Simulation summary

We ran PBE on Al2NP [No. 156] (remark: without LO-TO splitting) and found that its top zone-centre optical mode is 628 cm⁻¹.
We ran PBEsol on rock salt SnTe [No. 225] (+1.5% (0001) biaxial strain) (remark: without LO-TO splitting) and found that its top zone-centre optical mode is 37 cm⁻¹. In the lab, unstrained SnTe (rock salt, Fm-3m) shows a zone-centre TO phonon of 3.2 meV (4 K).
We ran PET-OMat-S (machine-learned potential) on HfZrN2 [P4/mmm] (P4/mmm order with 67% unlike pairs) and found that its atomic volume is 11.9 Å³ per atom.
We ran revTPSS on La3Pt3Sb4 [No. 220] and found that its near-Fermi-level density of states (DOS, window half-width ≈ 0.4 eV) is 0.788 states/eV per atom.
When Cr2CN [No. 166] (ferromagnetic (0001) planes stacked antiferromagnetically) is calculated with AM05, the net magnetization is 0.00 μB per atom.
We ran PBE on cubic perovskite CaHfO3 [Pm-3m] and found that its lattice parameter a is 4.121 Å, its ρ is 6.327 g/cm3, its average nearest-neighbor distance ⟨dNN⟩ is 2.231 Å, its distance from calcium to the closest atom in its first coordination shell is 2.914 Å and its distance from calcium to the furthest atom in its first coordination sphere is 2.914 Å.
When In4GaP5 [Imm2] is calculated with PBEsol, the lattice parameter a is 4.091 Å, the unit-cell parameter b is 20.48 Å, the c is 5.790 Å, the ρ is 4.682 g/cm3, the average nearest-neighbor distance ⟨dNN⟩ is 2.470 Å and the distance from indium to the closest atom in its first coordination shell is 2.528 Å.
We ran PBEsol on VPtTe4 [No. 10] and found that its net magnetization is 0.26 μB per atom.
When BeMnSbCl [No. 8] is calculated with rev-vdW-DF2, the near-Fermi-level density of states (DOS, window half-width ≈ 0.2 eV) is 0.173 states/eV per atom and the largest single-site spin moment (m_max) is 3.976 μB.
We ran MACE-MPA-0 (machine-learned potential) on Hf2ZrTiN4 [P2/m] and found that its atomic volume is 11.4 Å³ per atom.
When SrCaPI [No. 25] is calculated with MACE-MPA-0 (machine-learned potential), the formation energy is -1.20 eV per atom.
We ran PBE on GeSn4SeTe4 [No. 107] and found that its formation energy is -0.26 eV per atom.
We ran PBEsol on Ba2ZrTiO6 [No. 225] and found that its ρ is 6.263 g/cm3, its average nearest-neighbor distance ⟨dNN⟩ is 2.170 Å, its lattice parameter a is 8.146 Å and its ⟨dNN⟩ (Ba site, 8-fold coordination) is 2.881 Å.
We ran PBEsol on Hf2TiSe6 [No. 71] and found that its net magnetization is 0.07 μB per atom.
We ran GW (G0W0 from PBE) on FePI [No. 31] (-2% uniaxial deformation along [010]) and found that its calculated band gap is 0.66 eV.
When Co3Pt2Si10 [No. 139] is calculated with PBEsol, the near-Fermi-level density of states (DOS, window half-width ≈ 0.4 eV) is 0.235 states/eV per atom.